Compound; Space group; System; Method; Remark; Result
neutral loss of NSi2H6 on electron ionization of gaseous SiH(NSi2H6) (products: SiH⁺ + NSi2H6 + 2 e⁻); -; -; PBE0-D3(BJ)//ωB97X-D3(BJ); not checked against measurements; thermochemical threshold at 0 K 12.58 eV
gaseous Si(allyl)Cl3; -; name: (allyl)trichlorosilane; ωB97M-V//ωB97X-D3(BJ); -; cation relaxation energy (E_relaxed − E_neutral geometry) -0.53 eV
low-density a-InGaZnO4 model with ρ = 4.75 g·cm⁻³; -; "In atom (neighbours O at 2.06, 2.18, 2.25 and 2.32 Å; H at 1.72 Å; nearest metal Zn at 3.11 Å; 1.72 Å from the defect) at interstitial H (charge -1; as H on metal; nearest metals In at 1.7 Å, Zn at 3.2 Å, Ga at 3.4 Å, Ga at 3.7 Å and Zn at 3.8 Å)"; HSE06 ΔSCF on r2SCAN geometries; "not checked against measurements; a learned potential made the glass; usually not the lowest form at this charge; without the cell's charged background, about 0.2 eV higher per unit of positive charge"; In 3d core-level binding energy shift relative to the In average in the defect-free film -0.53 eV
c-silicon; -; substitutional N, charge 0, spin 1/2, about C3v symmetry, nucleus: N with 3 Si at 1.84 Å, part of the defect, 3.14 Å from the atom with the most spin; DD-PBE0 on HSE06 geometries; -; "¹⁴N isotropic hyperfine coupling constant 36.9 MHz; nitrogen-14 anisotropic hyperfine parameter (A∥ − a)/2 1.95 MHz; ¹⁴N quadrupole coupling constant e²qQ/h -2.93 MHz; spin density integrated over the atom's Voronoi cell 0.069 electrons"
gaseous MoBr2; -; name: molybdenum dibromide; binary-encounter-Bethe (BEB) theory on Hartree-Fock orbitals with an ωB97M-V threshold; "not checked against measurements; Hartree-Fock's electronic state may differ from DFT's"; "total electron impact ionisation cross-section at 70 eV 12.8 Å²; total electron impact ionisation cross-section at 100 eV 12.0 Å²; total electron impact ionisation cross-section at 200 eV 9.20 Å²; total electron impact ionisation cross-section at 500 eV 5.25 Å²; total electron impact ionisation cross-section at 1000 eV 3.15 Å²"
amorphous Ta2O5 surface bearing 4.7 OH groups per nm²; -; "tricarbonyl(trimethylenemethane)ruthenium adsorbed on a full inhibitor layer of acetylacetone (enol) (bound by Hacac + OH* → C5H7O2* + H2O; 3.1 per nm²), 1.27 nm² supercell"; transition-state theory on rev-vdW-DF2//r2SCAN+rVV10; "not checked against measurements; one patch of a glass that a learned potential made; the slab has a lower form; with estimated vibrations"; "activation energy for molecular desorption from the Arrhenius equation at 250 °C 0.52 eV; decadic logarithm of the molecular desorption rate constant in s⁻¹ at 150 °C 11.4; decadic logarithm of the molecular desorption rate constant in s⁻¹ at 250 °C 12.6"
AlN glass; -; reaction Al-N + H2O → Al-OH + H-N of one molecule with one Al-N bond, at one 2.04 Å bond picked for a low transition state, with the attacked Al bonded to 4 N, and the leaving N to 4 Al at angles of 87°, 114° and 116° to the bond, at the transition state; r2SCAN+rVV10; a learned potential made the glass; "imaginary wavenumber ν̃‡ with the spectator glass atoms fixed 219 cm^-1; d(Al–N) between the attacked and leaving atoms 2.17 Å; distance between the attacked Al and the O of the molecule 1.94 Å; d(O_molecule–H_transferred) 0.98 Å; leaving N–transferred H separation 1.97 Å"
the reaction AlH2F* → AlHF* + H* on Ru(0001); -; -; rev-vdW-DF2; -; "r(Al···H) of the scissile bond in the transition structure 2.48 Å; magnitude of the imaginary frequency at the transition state in the rigid-slab approximation 415 cm^-1; transition-state net Bader charge of the adsorbate 0.59 e"
gas-phase dissociative electron attachment e⁻ + Me2NNH2 → CH3NNH2 + CH3⁻; -; parent molecule: 1,1-dimethylhydrazine; r2SCAN-D4//ωB97X-D3(BJ); not checked against measurements; thermochemical threshold at 0 K 2.43 eV
antiparallel bilayer of PtS2 on GaS sliding from AbbA BaC to AbbA CbA stacking; -; stacking listed bottom to top, anions in uppercase, layers strained to a common in-plane lattice constant; r2SCAN+rVV10; not checked against measurements; "lattice parameter a 3.552 Å; biaxial lattice strain on GaS -0.69 %; biaxial lattice strain on PtS2 0.69 %; change in the electrostatic potential discontinuity, top-side minus bottom-side vacuum -90.1 mV; 2D ferroelectric polarization (half the magnitude of the out-of-plane dipole change per area on switching) 0.399 pC/m; interlayer binding energy (in AbbA CbA stacking) 16.76 meV/Å²"
gas-phase dissociative electron attachment e⁻ + ZnMeCl → ZnMe⁻ + Cl; -; -; CCSD(T)//ωB97X-D3(BJ); not checked against measurements; thermochemical threshold at 0 K 3.89 eV
gaseous YF; -; name: yttrium monofluoride; ωB97M-V//ωB97X-D3(BJ); -; cation relaxation energy (E_relaxed − E_neutral geometry) -0.03 eV
amorphous InGaZnO_x (In/Ga/Zn molar ratio 10/1/1); -; O atom (bonded to 3 In and 1 Zn at 2.09 to 2.21 Å), non-defective cell, melt-quench realization 1; r2SCAN; "such values missed their lab check; a learned potential made the glass"; "C_Q (e²qQ/h) of ¹⁷O 2.15 MHz; ηQ 0.45"
4H-silicon carbide; P6_3mc; N interstitial, 4H polytype, charge 0, Cs symmetry, local vibrational mode: the 4th highest of 4, in a phonon gap; r2SCAN; -; "mode kinetic energy fraction on the defect N 0.16; kinetic energy fraction of the mode localized on a C neighbor at 1.38 Å from the defect N 0.14; kinetic energy fraction of the mode localized on a Si neighbor at 1.68 Å from the defect N 0.12; kinetic energy fraction of the mode localized on a Si neighbor at 1.71 Å from the defect N 0.11; fraction of the mode's kinetic energy on a nearby C atom 0.07; fraction of the mode's kinetic energy on a nearby Si atom (larger contribution of 2 such atoms) 0.07"
ZrAuGa; P-6m2; geometry optimized at the r²SCAN level; LAK + Boltzmann transport with a constant mean free path; "the same calculation in r2SCAN missed its lab check; the mean Hall coefficient's sign depends on the scattering that is assumed"; "weak-field ordinary Hall coefficient at 295 K with the magnetic field along the a axis -20.6 ×10⁻¹⁰ m³/C; low-field ordinary Hall coefficient RH at 295 K for B ∥ c 24.6 ×10⁻¹⁰ m³/C; orientationally averaged weak-field ordinary Hall coefficient at 295 K -5.50 ×10⁻¹⁰ m³/C"
in-plane Si diffusion in the Σ5 (310)/[001] symmetric tilt GB of BCC Mo; -; -; PBEsol; the same calculation in r2SCAN missed its lab check; "activation energy Q for diffusion parallel to [001], incl. any defect formation 2.06 eV; activation energy Q for diffusion parallel to [1-30], incl. any defect formation 2.06 eV; activation energy in the easiest direction minus the bulk value -2.01 eV; ΔQ + E_seg for the direction of lowest activation energy, with ΔQ = Qgb − Q_bulk -2.49 eV"
Mn substituting for Al at the (101)[010] symmetric tilt grain boundary in θ-CuAl2; -; solute coverage 4.34 atoms/nm²; LDA + Landauer transport; "the same calculation in r2SCAN missed its lab check on pure metals' clean boundaries; a lower structure of the clean boundary exists; what a magnetic solute adds depends strongly on the functional; may not be converged"; "solute-induced increase in specific grain boundary resistance 0.317 fΩ m²; resistance–area product (RA) 0.945 fΩ m²; average reflection probability R 49.2 %; G/A (Landauer) 0.5214 ×10¹⁵ S/m²"
Ta(NtBu)(NEtMe)3 adsorbed on α-cristobalite SiO2(101) with 4.9 single silanols per nm²; -; undissociated, 0.61 molecules/nm²; ωB97M-V//r2SCAN+rVV10; the same calculation in r2SCAN+rVV10 missed its lab check; adsorption energy (negative if bound) -1.17 eV
Si–Si scission by HF(aq) at SiH2-Si in a Si(100) cluster model (edge site, H-terminated Si10 cage); -; direct mechanism with no adduct intermediate, 3 additional explicit waters, etchant concentration 1 mol/L; LC-ωPBE-D3(BJ)/SMD//B3LYP-D4; this method missed its lab check; "ΔG‡(25 °C, largest rise from reactants or any earlier minimum) 121.1 kJ mol⁻¹; common logarithm of the transition-state theory (TST) rate per bond per second in 1 molar etchant at 25 °C -8.4"
amorphous Al2O3 surface bearing 7.2 OH groups per nm²; -; reaction SiMe3Cl → SiC3H9* + Cl* (SiMe3Cl = chlorotrimethylsilane), A = 1.11 nm², P = 10 Pa; transition-state theory on r2SCAN+rVV10; "this method missed its lab check on sticking probabilities; one patch of a glass that a learned potential made; the slab has a lower form; with estimated vibrations"; "log10 of the prefactor of the reaction from the adsorbed state in s⁻¹ at 250 °C 10.9; log10 of the first-order rate constant for reaction of the adsorbed species, in s⁻¹, at 250 °C 3.6"
freestanding TiS3 monolayer with one Ti vacancy; -; -; dielectric-dependent range-separated hybrid r2SCAN; -; "lowest-energy charge state for a mid-gap Fermi level 0.00 e; most positive stable charge state 0.00 e; lower limit of the stable charge-state range -1 e"
one Ba atom dissolved in the fluorosilicate dielectric (SiOF) with 7% F; -; midgap Fermi level; r2SCAN+rVV10 on r2SCAN geometries; "not checked against measurements; the glass is a bond-switching model"; equilibrium charge state 2 e
amorphous In-Ga oxide (In:Ga = 1:1); -; O atom (bonded to 3 In at 2.02 to 2.16 Å), defect-free, quenched sample 1; r2SCAN; "such values missed their lab check; a learned potential made the glass"; "C_Q (e²qQ/h) of ¹⁷O 6.21 MHz; ηQ 0.46"
a free-standing (010) film of 6 cation layers cut from monoclinic (P21/c) HfO2; -; with 1 × (O replaced by NH) on each face per 26 Å² cell; one-shot HSE06 on r2SCAN+rVV10 orbitals and geometries; "not checked against measurements; sensitive to the arrangement of H"; ionisation energy minus that of the adsorbate-free film (taken from the bulk valence band edge, mean of both sides) -1.16 eV
substoichiometric polar Pca2_1 Hf0.5Zr0.5O2 with uncompensated oxygen vacancies occupying 3.12% of the O sublattice; -; film orientation (001), biaxial strain 0%, alloy model: one Hf16Zr16O62 SQS, domain state: single, tensor axes: 1 = long axis, 3 = P direction from the fluorite reference; PBEsol; not checked against measurements; "elastic stiffness coefficient c11 (Voigt notation) 374 GPa; elastic stiffness coefficient c22 (Voigt notation) 370 GPa; elastic stiffness coefficient c33 (Voigt notation) 339 GPa; elastic stiffness coefficient c23 (Voigt notation) 121 GPa; elastic stiffness coefficient c13 (Voigt notation) 114 GPa; elastic stiffness coefficient c12 (Voigt notation) 152 GPa"
clean (111) surface of platinum in comparison with amorphous SiO2 bearing 4.1 OH per square nanometer; -; "initial uptake of HfCl4 after the inhibitor butanethiol (100 Pa; a layer with a one-molecule gap in each cell wherever it stays), partial pressure of the precursor: 10 Pa"; transition-state theory on r2SCAN+rVV10 (no better than guessing on published processes); "this method missed its lab check on sticking probabilities; first steps on ideal surfaces, not a film's selectivity; one patch of a glass that a learned potential made; the limits are for a further step that takes 1 s or no time; the slab has a lower form; this approach missed its lab check on selectivity; uptake on Pt(111) is rough"; "lower estimate of log10 of the relative uptake rate, Pt(111) vs. SiO2, at T = 150 °C -6.8; lower estimate of log10 of the relative uptake rate, Pt(111) vs. SiO2, at T = 250 °C -8.6; lower estimate of log10 of the relative uptake rate, Pt(111) vs. SiO2, at T = 350 °C -9.8; upper bound of log_10(r_Pt(111)/r_SiO2), r = uptake rate, at 150 °C 0.0; upper bound of log_10(r_Pt(111)/r_SiO2), r = uptake rate, at 250 °C -0.1; upper bound of log_10(r_Pt(111)/r_SiO2), r = uptake rate, at 350 °C -0.2"
zirconium nitride; Fm-3m; migration of the H interstitial; r2SCAN+rVV10 on rescaled r2SCAN geometries; not checked against measurements; "activation barrier for 3D migration neglecting zero-point vibrational energy 1.36 eV; energy barrier to diffusion in 3D with zero-point vibrational energy from r2SCAN 1.34 eV"
Al6Re; Cmcm; single-crystalline, specularity parameter p = 0, average over crystal orientations; RPBE + a Boltzmann size-effect model; "not checked against measurements; its bulk resistivity comes from a calculation that missed its lab check"; "295 K resistivity of a square nanowire, 5 nm × 5 nm cross-section 137 μΩ·cm; 295 K resistivity of a square nanowire, 10 nm × 10 nm cross-section 98.8 μΩ·cm; 295 K resistivity of a square nanowire, 20 nm × 20 nm cross-section 79.7 μΩ·cm; 295 K resistivity of a square nanowire, 50 nm × 50 nm cross-section 68.8 μΩ·cm"
gaseous SnH2(PMe3)⁺; -; doublet, cation of: dihydrido(trimethylphosphine)tin; ωB97X-D3(BJ); -; "charge on the Sn atom from Hirshfeld population analysis (HPA) 0.41 e; partial charge (Hirshfeld) per terminal H on the central Sn -0.04 e; Hirshfeld charge on the trimethylphosphine ligand 0.68 e; Hirshfeld atomic spin population of tin 0.77; Hirshfeld spin density on each terminal H of the central Sn atom 0.06; spin population on PMe₃ (Hirshfeld) 0.10"
diffusion of the Si self-interstitial along the (103)[010] symmetric tilt grain boundary in C11b WSi2; -; -; PBEsol; not checked against measurements; segregation energy of the defect from the WSi2 lattice interior (negative = trapped at the boundary) -1.65 eV
gas-phase protolysis Si(CH3)3(N(CH3)2) + HCl → SiCl(CH3)3 + HN(CH3)2; -; -; ωB97X-D3(BJ); -; "entropy of activation at 298 K and 1 bar (singlet pathway, from separated reactants) -167.0 J/(mol K); zero-point energy correction to the activation enthalpy from separated reactants (singlet pathway) 24.2 kJ mol⁻¹"
bare Ir(111); -; N atom (bonded to N and C, and to Ir of the surface) of intact adsorbed benzotriazole, coverage 0.98 per nm²; PBEsol ΔSCF on r2SCAN+rVV10 geometries; not checked against measurements; core-level N 1s binding-energy shift (relative to N bonded to N and C in gaseous benzotriazole, after adding the adsorbate-free surface's work function) -0.72 eV